Relaxed structures from a DFT study of these cases:
- a Se vacancy with added 2 F near the interface of amorphous Al2O3 on monolayer WSe2
- a Se vacancy near the interface of amorphous Al2O3 on monolayer WSe2

They can include metastable forms and reference structures, such as a clean host or a free molecule. Learned potentials proposed many of the starting structures, and made any amorphous part.

A periodic cell (Al64F2H8O100Se31W16, charge -3, net moment 1 μB), relaxed in r2SCAN+rVV10:
221
Lattice="13.1978 0 0 0 11.4296 0 0 0 19.3007" pbc="T T T"
Se 10.917 0.907 1.442
Se 7.523 0.963 1.387
Se 9.123 3.873 1.406
Se 7.56 6.679 1.424
Se 12.578 9.46 1.439
Se 0.996 0.891 1.497
Se 4.25 0.938 1.49
Se 2.574 3.771 1.504
Se 5.862 3.809 1.467
Se 12.488 3.828 1.521
Se 0.981 6.623 1.498
Se 4.256 6.641 1.467
Se 10.889 6.671 1.517
Se 2.631 9.502 1.479
Se 5.925 9.533 1.453
Se 9.258 9.598 1.491
W 10.698 2.852 2.995
W 5.94 0.021 3.128
W 9.173 0.219 3.083
W 7.543 2.857 3.096
W 5.922 5.723 3.124
W 9.178 5.723 3.119
W 4.284 8.551 3.122
W 7.57 8.559 3.092
W 10.947 8.56 3.135
W 12.591 11.287 3.138
W 0.931 2.792 3.174
W 4.236 2.842 3.156
W 2.625 5.679 3.159
W 12.52 5.7 3.176
W 0.995 8.522 3.152
W 2.622 11.403 3.17
F 11.076 0.34 4.415
Se 9.238 9.63 4.68
Se 0.939 0.9 4.838
Se 4.287 0.935 4.819
Se 7.578 1.004 4.841
Se 12.354 3.675 4.76
Se 2.582 3.769 4.832
Se 5.913 3.81 4.787
Se 9.183 3.781 4.773
Se 0.985 6.614 4.834
Se 4.287 6.649 4.801
Se 7.571 6.687 4.797
Se 10.84 6.66 4.81
Se 12.569 9.442 4.839
Se 2.659 9.479 4.814
Se 5.942 9.523 4.762
F 10.141 1.585 6.224
H 1.324 7.484 7.017
H 1.586 11.148 7.088
H 9.455 6.2 7.357
Al 10.407 0.592 7.515
H 7.407 8.585 7.624
O 9.633 10.336 7.721
O 12.174 0.585 7.787
O 6.908 9.393 7.824
O 1.383 10.582 7.844
O 1.283 2.204 7.955
O 9.38 5.448 7.95
O 1.258 7.623 7.983
O 6.783 6.095 8.142
O 4.158 7.491 8.108
O 11.948 6.067 8.348
O 12.066 9.009 8.279
O 6.563 0.49 8.368
O 4.197 1.921 8.428
O 11.63 3.318 8.434
O 6.995 3.367 8.366
Al 7.996 10.931 8.437
Al 12.841 2.152 8.484
O 4.309 4.715 8.545
Al 5.27 8.921 8.484
O 9.086 1.054 8.553
O 4.171 10.291 8.616
Al 5.296 3.276 8.719
Al 12.781 7.456 8.709
Al 12.896 10.593 8.662
Al 10.857 4.798 8.841
Al 7.871 4.945 8.814
Al 5.285 6.287 8.893
Al 4.99 0.408 9.005
Al 2.659 7.316 9.021
Al 10.528 9.562 9.022
Al 2.513 1.991 9.085
Al 8.18 2.33 9.193
Al 2.382 10.269 9.346
O 9.219 3.728 9.565
O 5.86 7.994 9.828
O 2.222 5.845 9.865
O 9.787 8.297 9.927
O 11.445 10.846 9.867
O 2.638 0.461 10.035
O 0.71 10.034 10.043
Al 3.514 4.597 10.202
O 2.838 8.644 10.204
O 8.249 10.459 10.163
O 13.069 1.712 10.271
O 2.378 3.176 10.436
O 13.182 7.429 10.484
O 5.184 3.368 10.553
O 7.634 1.757 10.742
O 7.502 5.03 10.68
O 10.563 5.516 10.672
O 4.83 5.903 10.662
O 5.03 0.594 10.757
Al 11.867 0.647 11.149
Al 0.9 5.983 11.107
Al 8.47 8.946 11.129
Al 9.14 4.446 11.257
O 13.165 4.453 11.27
Al 10.652 7.272 11.298
Al 13.085 9.248 11.408
Al 8.475 0.278 11.472
Al 0.796 2.793 11.491
Al 5.659 7.625 11.5
Al 6.04 1.783 11.617
Al 5.94 4.72 11.601
Al 3.444 0.566 11.674
O 10.163 0.896 11.703
O 11.416 8.818 11.891
O 9.001 7.423 11.958
Al 2.905 8.648 11.988
O 6.819 8.878 12.038
O 10.35 3.464 12.169
Al 11.631 4.712 12.181
O 12.615 10.84 12.29
O 3.541 10.318 12.415
O 1.911 6.183 12.483
O 8.984 10.048 12.533
O 6.984 0.372 12.622
O 1.828 0.949 12.587
O 4.286 7.765 12.636
O 1.236 8.84 12.561
O 12.494 1.848 12.703
O 6.517 3.283 12.684
O 6.342 6.328 12.661
O 11.571 6.444 12.692
O 4.259 1.854 12.811
O 4.41 4.747 13.042
O 1.715 3.42 13.052
O 8.653 5.1 13.14
Al 8.009 6.736 13.149
Al 10.518 1.909 13.225
Al 10.719 9.953 13.157
Al 0.265 0.486 13.501
Al 7.294 9.648 13.597
Al 2.536 5.082 13.7
O 8.653 2.184 13.767
O 12.133 4.27 13.836
Al 4.895 6.451 13.81
Al 2.678 1.928 13.905
Al 5.137 3.201 13.94
Al 7.915 3.768 13.98
O 10.726 0.041 14.098
Al 3.871 10.341 14.148
Al 7.473 0.969 14.203
Al 11.7 7.06 14.315
Al 1.099 8.944 14.299
Al 0.39 3.499 14.351
O 7.811 8.006 14.362
O 10.846 8.659 14.469
O 5.498 9.927 14.64
O 0.431 10.523 14.737
O 3.453 6.179 14.832
O 7.857 10.812 14.83
O 3.283 0.428 14.886
O 0.906 1.841 14.876
O 6.453 4.292 14.889
O 2.799 9.074 14.869
O 6.083 1.781 14.959
O 10.89 2.304 14.986
O 3.599 3.165 14.959
O 1.329 4.852 15.028
O 0.113 7.632 14.961
Al 11.13 4.038 15.326
O 10.977 5.914 15.473
O 5.726 6.957 15.45
Al 10.581 0.646 15.766
O 9.241 4.143 15.817
Al 7.456 7.622 16.091
O 12.703 3.59 16.238
Al 10.475 8.93 16.211
O 8.826 1.182 16.337
Al 4.288 6.413 16.343
Al 5.689 10.118 16.418
O 12.205 0.529 16.538
Al 6.507 4.67 16.593
Al 9.518 5.905 16.634
O 9.311 7.685 16.582
O 9.859 10.481 16.62
Al 0.135 10.568 16.563
Al 8.158 10.879 16.581
Al 3.158 0.486 16.659
Al 6.01 1.734 16.731
Al 0.289 1.867 16.692
Al 3.523 3.433 16.715
Al 0.795 4.769 16.7
Al 2.949 8.942 16.692
O 7.644 5.963 16.847
Al 0.12 7.788 16.798
O 7.097 9.187 16.847
O 12.08 9.046 16.93
Al 8.869 2.795 16.969
O 4.725 4.771 16.996
O 1.268 9.156 17.026
O 4.001 10.356 16.987
O 6.513 0.119 17.107
O 1.463 0.459 17.086
O 4.261 1.847 17.172
O 7.069 3.087 17.275
O 1.887 3.479 17.279
O 0.421 6.254 17.446
O 3.663 7.581 17.377
O 10.23 2.744 18.045
O 10.283 5.301 18.067
H 11.772 2.229 18.317
H 10.406 3.688 18.295
O 12.773 2.112 18.392
H 10.603 5.897 18.755
H 13.077 2.829 18.981

A periodic cell (Al64F2H8O100Se31W16, charge -2), relaxed in r2SCAN+rVV10:
221
Lattice="13.1978 0 0 0 11.4296 0 0 0 19.3007" pbc="T T T"
Se 11.419 9.289 1.348
Se 3.156 0.791 1.433
Se 6.428 0.795 1.404
Se 9.758 0.774 1.386
Se 13.133 0.751 1.406
Se 1.512 9.324 1.448
Se 4.802 9.354 1.445
Se 8.091 9.39 1.426
Se 11.372 3.638 1.539
Se 1.501 3.656 1.49
Se 4.796 3.656 1.451
Se 8.128 3.652 1.459
Se 3.143 6.485 1.458
Se 6.451 6.511 1.456
Se 9.732 6.499 1.483
Se 13.029 6.459 1.468
W 11.457 11.224 2.92
W 9.703 2.612 3.124
W 13.055 2.645 3.123
W 3.154 2.685 3.126
W 6.45 2.691 3.101
W 1.493 5.553 3.145
W 4.802 5.556 3.127
W 8.082 5.559 3.139
W 3.165 8.385 3.114
W 6.46 8.431 3.113
W 9.77 8.44 3.082
W 13.025 8.38 3.092
W 1.527 11.247 3.099
W 4.79 11.27 3.102
W 8.074 11.335 3.064
W 11.383 5.549 3.158
F 9.189 0.997 4.423
Se 12.99 0.723 4.712
Se 8.147 9.438 4.736
Se 11.373 9.464 4.724
Se 3.143 0.781 4.79
Se 6.43 0.792 4.764
Se 1.486 3.626 4.796
Se 4.811 3.64 4.786
Se 8.1 3.627 4.789
Se 11.371 3.593 4.784
Se 3.154 6.495 4.801
Se 6.446 6.531 4.795
Se 13.028 6.51 4.812
Se 9.733 6.552 4.782
Se 1.487 9.328 4.752
Se 4.808 9.369 4.781
F 10.658 1.361 6.145
H 1.616 8.208 7.16
H 1.92 11.204 7.194
H 9.745 6.184 7.354
Al 10.738 0.546 7.57
H 7.67 8.59 7.647
O 9.925 10.317 7.738
O 7.171 9.407 7.812
O 12.498 0.585 7.866
O 9.679 5.429 7.946
O 1.7 10.558 7.88
O 1.593 2.167 7.958
O 1.554 7.679 7.972
O 4.461 7.512 8.104
O 7.093 6.121 8.153
O 12.382 9.033 8.293
O 6.855 0.495 8.377
O 4.502 1.934 8.438
O 11.946 3.332 8.422
O 7.295 3.386 8.368
O 12.234 6.085 8.356
Al 8.286 10.938 8.44
O 9.363 1.087 8.474
Al 13.156 2.161 8.516
O 4.618 4.733 8.548
Al 5.553 8.942 8.503
Al 5.599 3.291 8.739
Al 13.08 7.467 8.712
O 4.46 10.312 8.652
Al 0.009 10.604 8.725
Al 8.17 4.961 8.827
Al 11.158 4.802 8.851
Al 5.591 6.311 8.905
Al 5.288 0.424 9.032
Al 2.955 7.349 9.007
Al 10.831 9.559 9.043
Al 2.822 2.008 9.101
Al 8.487 2.348 9.19
Al 2.69 10.287 9.41
O 9.53 3.736 9.579
O 2.492 5.871 9.82
O 6.153 8.011 9.841
O 10.085 8.297 9.936
O 11.728 10.852 9.902
O 2.938 0.49 10.064
O 1.015 10.07 10.103
Al 3.792 4.639 10.185
O 3.139 8.648 10.229
O 8.567 10.482 10.165
O 0.175 1.736 10.298
O 2.677 3.21 10.435
O 0.278 7.45 10.489
O 5.5 3.376 10.564
O 7.944 1.768 10.735
O 7.802 5.045 10.684
O 10.866 5.534 10.684
O 5.111 5.917 10.667
O 5.33 0.614 10.781
Al 1.204 6.011 11.1
Al 8.787 8.973 11.147
Al 12.162 0.676 11.177
O 0.278 4.481 11.282
Al 9.443 4.466 11.268
Al 10.956 7.29 11.31
Al 0.18 9.26 11.441
Al 8.779 0.297 11.486
Al 1.107 2.817 11.515
Al 5.971 7.673 11.521
Al 6.348 1.815 11.611
Al 6.231 4.747 11.604
Al 3.742 0.594 11.701
O 10.46 0.927 11.721
O 11.708 8.839 11.897
O 9.311 7.454 11.981
Al 3.193 8.63 12.022
O 7.134 8.92 12.048
O 10.651 3.489 12.183
Al 11.933 4.74 12.183
O 12.883 10.856 12.337
O 2.264 6.239 12.445
O 3.816 10.338 12.431
O 9.297 10.086 12.545
O 7.287 0.408 12.627
O 2.111 1.002 12.599
O 1.524 8.864 12.594
O 12.778 1.871 12.716
O 6.819 3.307 12.69
O 6.656 6.361 12.661
O 11.886 6.475 12.699
O 4.609 7.8 12.666
O 4.547 1.887 12.83
O 2.023 3.475 13.067
O 4.725 4.78 13.054
O 8.96 5.127 13.142
Al 10.821 1.943 13.25
Al 8.319 6.765 13.168
Al 11.047 10.013 13.159
Al 0.553 0.533 13.524
Al 7.613 9.683 13.612
Al 2.859 5.14 13.693
O 8.953 2.221 13.798
O 12.434 4.301 13.832
Al 5.229 6.478 13.828
Al 2.974 1.975 13.923
Al 5.433 3.231 13.949
Al 8.196 3.798 13.955
O 11.023 0.093 14.125
Al 7.761 1.007 14.205
Al 4.169 10.382 14.158
Al 12.016 7.117 14.314
Al 1.399 9.011 14.328
Al 0.703 3.575 14.371
O 8.117 8.04 14.378
O 11.171 8.719 14.475
O 5.797 9.971 14.655
O 3.78 6.224 14.841
O 0.732 10.589 14.772
O 8.161 10.86 14.845
O 3.568 0.468 14.903
O 1.2 1.905 14.892
O 6.765 4.342 14.888
O 3.101 9.118 14.886
O 6.376 1.823 14.966
O 11.192 2.355 15.017
O 3.901 3.21 14.978
O 1.635 4.948 15.016
O 0.423 7.69 14.984
Al 11.431 4.098 15.321
O 11.305 5.975 15.479
O 6.062 6.972 15.485
Al 10.876 0.697 15.792
O 9.572 4.216 15.853
Al 7.783 7.665 16.118
O 13.028 3.672 16.214
Al 10.79 8.99 16.213
O 9.143 1.231 16.382
Al 4.602 6.458 16.359
Al 5.993 10.169 16.428
O 12.494 0.596 16.591
Al 6.829 4.74 16.589
O 9.631 7.743 16.586
O 10.161 10.528 16.643
Al 0.436 10.636 16.596
Al 8.461 10.931 16.596
Al 3.45 0.542 16.678
Al 6.307 1.785 16.739
Al 0.557 1.936 16.692
Al 3.845 3.497 16.733
Al 1.116 4.858 16.691
Al 9.869 5.967 16.667
Al 3.257 8.992 16.702
Al 0.422 7.859 16.81
O 7.99 6.007 16.907
O 7.399 9.234 16.863
Al 9.161 2.857 16.969
O 5.051 4.825 17.012
O 12.389 9.121 16.952
O 1.578 9.22 17.046
O 4.301 10.41 17.005
O 6.818 0.171 17.117
O 1.75 0.547 17.122
O 4.559 1.897 17.193
O 7.363 3.142 17.268
O 2.225 3.618 17.31
O 3.958 7.622 17.389
O 0.647 6.31 17.471
O 10.461 2.891 18.114
O 10.736 5.46 18.106
H 11.617 5.826 18.247
H 12.041 2.505 18.327
H 10.646 3.848 18.311
O 13.041 2.357 18.367
H 0.259 2.997 18.968

A periodic cell (Al64F2H8O100Se31W16, charge -2), relaxed in r2SCAN+rVV10:
221
Lattice="13.1978 0 0 0 11.4296 0 0 0 19.3007" pbc="T T T"
Se 10.806 0.919 1.401
Se 9.026 3.861 1.387
Se 7.44 6.651 1.427
Se 12.445 9.479 1.449
Se 0.876 0.872 1.523
Se 4.16 0.91 1.505
Se 7.491 0.913 1.466
Se 2.486 3.754 1.502
Se 5.767 3.772 1.464
Se 12.401 3.839 1.492
Se 0.869 6.625 1.494
Se 4.146 6.619 1.47
Se 10.773 6.673 1.487
Se 2.516 9.493 1.485
Se 5.805 9.509 1.464
Se 9.114 9.547 1.465
W 10.636 2.851 2.958
W 9.222 0.053 3.112
W 7.464 2.864 3.098
W 5.812 5.684 3.126
W 9.086 5.709 3.101
W 4.165 8.528 3.131
W 7.453 8.53 3.104
W 10.777 8.561 3.126
W 12.389 11.328 3.134
W 5.839 11.403 3.146
W 0.828 2.802 3.163
W 4.145 2.82 3.164
W 2.511 5.664 3.158
W 12.403 5.701 3.16
W 0.877 8.52 3.152
W 2.519 11.377 3.182
F 10.909 0.336 4.506
Se 9.107 9.536 4.739
Se 0.803 0.895 4.816
Se 4.189 0.913 4.832
Se 7.552 0.96 4.786
Se 12.26 3.679 4.75
Se 2.478 3.755 4.833
Se 5.822 3.779 4.798
Se 9.119 3.764 4.752
Se 0.863 6.606 4.827
Se 4.174 6.62 4.803
Se 7.463 6.641 4.793
Se 10.731 6.654 4.798
Se 2.533 9.459 4.824
Se 5.822 9.487 4.783
Se 12.425 9.455 4.815
F 10.114 1.657 6.282
H 1.356 7.561 7.025
H 1.59 11.263 7.158
H 9.481 6.23 7.386
Al 10.417 0.617 7.536
H 7.422 8.543 7.708
O 9.65 10.349 7.707
O 12.187 0.599 7.777
O 6.928 9.372 7.822
O 1.394 10.605 7.838
O 1.311 2.179 7.941
O 9.403 5.451 7.942
O 1.283 7.649 7.992
O 6.809 6.107 8.142
O 4.179 7.492 8.108
O 6.57 0.469 8.335
O 11.962 6.088 8.325
O 12.084 9.022 8.272
O 4.219 1.924 8.423
O 11.67 3.337 8.425
O 7.02 3.371 8.363
Al 8.009 10.927 8.441
Al 12.869 2.158 8.485
O 4.337 4.717 8.544
Al 5.284 8.925 8.491
O 9.096 1.048 8.582
O 4.179 10.292 8.607
Al 5.321 3.276 8.724
Al 12.8 7.469 8.71
Al 12.908 10.606 8.665
Al 10.886 4.81 8.837
Al 7.895 4.952 8.814
Al 5.309 6.291 8.898
Al 5.005 0.405 8.997
Al 2.683 7.322 9.029
Al 10.543 9.571 9.015
Al 2.536 1.992 9.086
Al 8.21 2.345 9.202
Al 2.393 10.272 9.347
O 9.25 3.736 9.561
O 5.876 7.998 9.834
O 2.243 5.846 9.862
O 9.805 8.3 9.917
O 11.455 10.862 9.858
O 2.655 0.463 10.035
O 0.723 10.034 10.04
Al 3.534 4.6 10.198
O 2.861 8.65 10.208
O 8.264 10.455 10.162
O 13.092 1.712 10.266
O 2.399 3.178 10.432
O 0.01 7.427 10.481
O 5.207 3.368 10.555
O 5.048 0.594 10.748
O 7.647 1.762 10.738
O 7.526 5.029 10.679
O 10.595 5.52 10.665
O 4.851 5.903 10.663
Al 11.883 0.655 11.149
Al 0.927 5.983 11.111
Al 8.497 8.946 11.131
Al 9.171 4.455 11.254
O 13.194 4.451 11.276
Al 10.679 7.272 11.293
Al 13.109 9.241 11.406
Al 8.493 0.281 11.465
Al 0.822 2.789 11.496
Al 5.687 7.632 11.508
Al 6.052 1.786 11.609
Al 5.961 4.725 11.599
Al 3.464 0.566 11.672
O 10.178 0.903 11.703
O 11.438 8.816 11.874
O 9.028 7.42 11.954
Al 2.933 8.648 11.993
O 6.85 8.878 12.045
O 10.373 3.467 12.171
Al 11.66 4.709 12.184
O 12.622 10.834 12.293
O 3.563 10.323 12.418
O 1.944 6.19 12.484
O 9.013 10.05 12.533
O 7.001 0.378 12.612
O 1.844 0.959 12.583
O 4.315 7.768 12.646
O 1.261 8.844 12.559
O 12.511 1.844 12.695
O 6.537 3.283 12.682
O 6.372 6.33 12.663
O 11.601 6.442 12.689
O 4.281 1.857 12.81
O 4.439 4.75 13.048
O 1.743 3.427 13.062
O 8.681 5.099 13.139
Al 10.758 9.963 13.142
Al 10.542 1.909 13.231
Al 8.04 6.738 13.153
Al 0.282 0.487 13.496
Al 7.335 9.645 13.602
Al 2.568 5.093 13.706
O 8.674 2.185 13.785
O 12.159 4.264 13.841
Al 4.932 6.453 13.818
Al 2.702 1.933 13.904
Al 5.155 3.204 13.943
Al 7.915 3.762 13.939
O 10.749 0.046 14.094
Al 3.9 10.347 14.149
Al 7.48 0.972 14.189
Al 11.738 7.063 14.309
Al 1.129 8.95 14.295
Al 0.425 3.515 14.359
O 7.848 8.006 14.369
O 10.889 8.665 14.455
O 5.524 9.929 14.648
O 0.457 10.527 14.738
O 3.494 6.181 14.845
O 7.881 10.827 14.83
O 3.303 0.434 14.886
O 0.919 1.846 14.876
O 6.49 4.296 14.889
O 2.826 9.08 14.871
O 6.1 1.786 14.959
O 10.919 2.303 14.998
O 3.62 3.171 14.968
O 1.352 4.876 15.033
O 0.152 7.634 14.961
Al 11.158 4.042 15.332
O 11.032 5.925 15.484
O 5.777 6.947 15.469
Al 10.595 0.637 15.763
O 9.305 4.159 15.862
Al 7.503 7.619 16.104
O 12.743 3.588 16.248
Al 10.507 8.931 16.192
O 8.874 1.179 16.376
Al 4.332 6.414 16.355
Al 5.717 10.121 16.422
O 12.214 0.51 16.544
Al 6.56 4.677 16.593
O 9.351 7.686 16.578
O 9.881 10.471 16.612
Al 0.157 10.558 16.561
Al 8.184 10.882 16.581
Al 3.179 0.496 16.658
Al 6.038 1.74 16.731
Al 0.27 1.842 16.666
Al 3.568 3.454 16.725
Al 0.829 4.786 16.706
Al 9.583 5.91 16.66
Al 2.978 8.944 16.688
Al 0.14 7.791 16.789
O 7.705 5.96 16.889
O 12.107 9.053 16.926
O 7.128 9.19 16.853
Al 8.911 2.799 16.977
O 4.782 4.777 17.007
O 1.296 9.15 17.036
O 4.024 10.362 16.992
O 6.541 0.125 17.113
O 1.479 0.47 17.086
O 4.287 1.853 17.179
O 7.107 3.086 17.277
O 1.959 3.575 17.33
O 3.681 7.578 17.381
O 0.33 6.243 17.463
O 10.251 2.79 18.091
O 10.431 5.378 18.102
H 11.311 5.753 18.228
H 11.788 2.278 18.314
H 10.44 3.743 18.3
O 12.787 2.115 18.386
H 13.134 2.838 18.937

A periodic cell (Al64F2H8O100Se31W16, charge -1, net moment 1 μB), relaxed in r2SCAN+rVV10:
221
Lattice="13.1978 0 0 0 11.4296 0 0 0 19.3007" pbc="T T T"
Se 6.465 0.808 1.397
Se 9.827 0.79 1.403
Se 13.175 0.781 1.435
Se 8.167 3.681 1.443
Se 11.462 9.31 1.37
Se 8.131 9.386 1.409
Se 3.2 0.804 1.451
Se 1.535 3.664 1.511
Se 4.834 3.668 1.461
Se 11.43 3.675 1.537
Se 3.183 6.496 1.467
Se 6.494 6.515 1.461
Se 9.781 6.525 1.498
Se 13.08 6.485 1.484
Se 1.551 9.347 1.465
Se 4.84 9.365 1.452
W 11.528 11.218 2.979
W 8.11 11.316 3.032
W 3.2 2.695 3.142
W 6.509 2.705 3.097
W 9.75 2.677 3.101
W 4.845 5.569 3.134
W 8.13 5.565 3.146
W 3.205 8.398 3.125
W 6.509 8.436 3.112
W 13.069 8.401 3.116
W 9.795 8.469 3.101
W 1.574 11.267 3.124
W 4.847 11.286 3.11
W 13.078 2.677 3.157
W 1.538 5.567 3.16
W 11.435 5.571 3.172
F 9.384 0.943 4.272
Se 13.061 0.749 4.75
Se 8.169 9.457 4.741
Se 3.206 0.792 4.805
Se 6.51 0.806 4.76
Se 1.535 3.643 4.819
Se 4.867 3.65 4.79
Se 8.149 3.632 4.796
Se 11.394 3.622 4.802
Se 3.201 6.507 4.814
Se 6.492 6.539 4.801
Se 13.079 6.524 4.83
Se 9.772 6.569 4.793
Se 1.539 9.345 4.771
Se 4.857 9.379 4.782
Se 11.42 9.445 4.76
F 10.655 1.319 6.116
H 1.593 8.301 7.219
H 1.881 11.27 7.253
H 9.739 6.227 7.408
Al 10.722 0.541 7.571
H 7.65 8.535 7.721
O 9.909 10.311 7.727
O 7.159 9.37 7.81
O 12.482 0.581 7.854
O 1.579 2.137 7.941
O 9.665 5.434 7.944
O 1.675 10.557 7.874
O 1.536 7.691 7.971
O 7.077 6.12 8.145
O 4.444 7.504 8.099
O 6.821 0.456 8.341
O 12.219 6.084 8.332
O 12.361 9.032 8.291
O 9.33 1.088 8.439
O 4.487 1.926 8.426
O 11.936 3.331 8.39
O 7.284 3.381 8.358
Al 8.265 10.924 8.431
Al 13.142 2.156 8.512
O 4.604 4.722 8.536
Al 5.532 8.934 8.508
O 4.431 10.299 8.643
Al 5.587 3.281 8.736
Al 13.061 7.464 8.714
Al 13.182 10.602 8.731
Al 11.149 4.8 8.847
Al 8.154 4.96 8.825
Al 5.574 6.304 8.904
Al 5.264 0.41 9.021
Al 2.938 7.346 9.006
Al 10.808 9.557 9.044
Al 2.807 2 9.095
Al 8.483 2.352 9.185
Al 2.667 10.278 9.413
O 9.525 3.733 9.571
O 2.466 5.864 9.805
O 6.132 7.999 9.843
O 10.067 8.286 9.928
O 11.701 10.861 9.892
O 2.918 0.483 10.057
O 0.991 10.06 10.103
Al 3.767 4.635 10.17
O 3.12 8.64 10.23
O 8.561 10.476 10.155
O 0.156 1.733 10.289
O 2.657 3.205 10.422
O 0.252 7.439 10.49
O 5.491 3.361 10.556
O 7.926 1.756 10.715
O 7.788 5.035 10.677
O 10.859 5.53 10.676
O 5.086 5.902 10.659
O 5.311 0.602 10.768
Al 1.187 6.003 11.098
Al 8.776 8.967 11.146
Al 12.143 0.676 11.177
O 0.264 4.473 11.282
Al 9.434 4.467 11.262
Al 10.945 7.284 11.308
Al 0.163 9.25 11.444
Al 8.765 0.291 11.479
Al 1.092 2.807 11.514
Al 5.96 7.677 11.526
Al 6.329 1.808 11.593
Al 6.21 4.741 11.594
Al 3.725 0.583 11.696
O 10.44 0.928 11.719
O 11.688 8.836 11.888
O 9.298 7.445 11.976
Al 3.175 8.613 12.023
O 7.124 8.921 12.045
O 10.636 3.486 12.182
Al 11.922 4.733 12.186
O 12.863 10.85 12.334
O 2.258 6.238 12.435
O 3.797 10.329 12.426
O 9.283 10.084 12.542
O 7.271 0.408 12.612
O 2.091 1 12.59
O 1.507 8.855 12.594
O 12.762 1.865 12.707
O 6.801 3.297 12.677
O 6.644 6.356 12.652
O 11.872 6.468 12.7
O 4.598 7.794 12.668
O 4.53 1.88 12.822
O 2.011 3.471 13.065
O 4.714 4.773 13.052
O 8.946 5.119 13.138
Al 8.308 6.759 13.167
Al 11.034 10.01 13.155
Al 10.806 1.94 13.252
Al 0.536 0.527 13.519
Al 7.605 9.676 13.613
Al 2.848 5.139 13.689
O 8.938 2.217 13.809
O 12.422 4.294 13.836
Al 5.22 6.47 13.827
Al 2.958 1.969 13.916
Al 5.412 3.222 13.942
Al 8.159 3.785 13.916
O 11.009 0.091 14.122
Al 7.736 1.003 14.189
Al 4.156 10.376 14.152
Al 12.008 7.111 14.314
Al 1.387 9.007 14.326
Al 0.695 3.573 14.368
O 8.109 8.036 14.377
O 11.165 8.715 14.471
O 5.786 9.969 14.652
O 3.772 6.218 14.841
O 0.718 10.585 14.771
O 8.147 10.866 14.84
O 3.551 0.463 14.896
O 1.179 1.899 14.889
O 6.757 4.333 14.88
O 3.088 9.113 14.886
O 6.357 1.818 14.959
O 11.184 2.349 15.023
O 3.884 3.203 14.976
O 1.623 4.948 15.012
O 0.416 7.685 14.986
Al 11.423 4.095 15.327
O 11.311 5.976 15.493
O 6.059 6.96 15.484
Al 10.86 0.688 15.79
O 9.597 4.22 15.897
Al 7.777 7.659 16.119
O 13.024 3.667 16.226
Al 10.78 8.981 16.206
O 9.148 1.226 16.412
Al 4.597 6.454 16.358
Al 5.981 10.168 16.423
O 12.474 0.581 16.599
Al 6.826 4.738 16.579
O 9.621 7.737 16.588
O 10.147 10.516 16.637
Al 0.422 10.625 16.593
Al 8.45 10.93 16.589
Al 3.435 0.541 16.668
Al 6.296 1.784 16.73
Al 0.525 1.92 16.678
Al 3.839 3.501 16.73
Al 1.113 4.862 16.688
Al 9.872 5.963 16.681
Al 3.247 8.988 16.698
Al 0.409 7.853 16.808
O 7.985 6.002 16.917
O 7.387 9.231 16.862
Al 9.159 2.858 16.983
O 5.051 4.821 17.012
O 12.377 9.114 16.956
O 4.288 10.409 17.005
O 6.808 0.171 17.118
O 1.734 0.549 17.121
O 1.568 9.213 17.053
O 4.548 1.895 17.192
O 7.356 3.137 17.268
O 2.233 3.654 17.334
O 3.951 7.62 17.39
O 0.621 6.304 17.482
O 10.754 5.493 18.134
O 10.434 2.909 18.167
H 11.666 5.807 18.179
H 12.019 2.508 18.324
H 10.628 3.872 18.328
O 13.02 2.344 18.375
H 0.239 3.041 18.905
